molybdenite (MoS<sub>2</sub>) (P6<sub>3</sub>/mmc), (F<sub>S</sub> + Nb<sub>Mo</sub>) complex / DFT-HSE06 / (-1/0) thermodynamic transition level above the valence band edge: 1.06 eV / (-1/0) thermodynamic transition level below the conduction band edge: 0.38 eV
BaZrO3 (R-3c), Al on Zr's site / DFT-HSE06 / (+1/+2) thermodynamic transition level above the valence band edge: 0.41 eV / (+1/+2) thermodynamic transition level below the conduction band edge: 4.29 eV / (-1/+1) thermodynamic transition level above the valence band edge: 0.97 eV / (-1/+1) thermodynamic transition level below the conduction band edge: 3.74 eV
HfS2 (R-3m), interstitial Li / r²SCAN+rVV10 with HSE06 band edges / (0/+1) thermodynamic transition level above the valence band edge: 1.76 eV / (0/+1) thermodynamic transition level below the conduction band edge: 0.02 eV
monoclinic Ga<sub>3</sub>AlN<sub>4</sub> (Cm), point defect O<sub>N</sub>, 2a (0.44, 0, 0.77) / DFT-HSE06 (remark: further charges may be stable) / (0/+1) thermodynamic transition level above the valence band edge: 3.69 eV / (0/+1) thermodynamic transition level below the conduction band edge: 0.04 eV